We ran r2SCAN on InGaZnO4 (space group R3m) doped with 1.4×10²¹ cm⁻³ Re on 11.1% of the Ga sites (Ga and Zn on separate crystal planes, periodically arranged neutral dopants, cell fixed to the undoped r2SCAN one, site point group m, spin-orbit interaction omitted) (remark: not checked against measurements; another form is close in energy, and other methods may prefer it) and found that its magnetic moment per dopant atom is 4 Bohr magnetons, its local spin moment m_Re is 2.86 Bohr magnetons and its spin magnetic moment on the atoms coordinating Re is 0.39 Bohr magnetons. We ran HSE06 on r²SCAN geometries on 4H-SiC (space group P6₃mc) with 1.56% of the Si atoms replaced by Be (7.6×10²⁰ cm⁻³) (periodic supercell, dopant charge state q = 0, h site next to 4 C, undoped r2SCAN cell parameters, site point group 3m, SOC not included) (remark: not checked against measurements; another form is close in energy, and other methods may prefer it; its carriers are neither clearly free nor bound) and found that its magnetic moment per dopant atom is 1.99 Bohr magnetons, its local spin moment m_Be is 0.09 Bohr magnetons and its spin magnetic moment on the atoms coordinating Be is 0.67 Bohr magnetons. When the P6₃mc phase of GaN with 1.39% of its gallium atoms replaced by mercury (6.1×10²⁰ cm⁻³) (periodic neutral impurities, r2SCAN lattice of the undoped host, spin-orbit coupling neglected) is calculated with LAK on r²SCAN geometries (remark: not checked against measurements; its carriers are neither clearly free nor bound), the magnetic moment per dopant atom is 0.99 Bohr magnetons, the local spin moment m_Hg is 0.07 Bohr magnetons and the spin magnetic moment on the atoms coordinating Hg is 0.43 Bohr magnetons. We ran HSE06 on r²SCAN geometries on β-Ga2O3 (C2/m) with Ta on 4.17% of the Ga sites (1.6×10²¹ cm⁻³) (periodic array of neutral dopants, site beside 6 O, at the undoped r2SCAN lattice, site symmetry m, no spin-orbit coupling) (remark: not checked against measurements; unreliable, as the coarse k-mesh may polarize the carriers falsely) and found that its magnetic moment per dopant atom is 1 Bohr magnetons, its local spin moment m_Ta is 0.74 Bohr magnetons and its spin magnetic moment on the atoms coordinating Ta is -0.01 Bohr magnetons.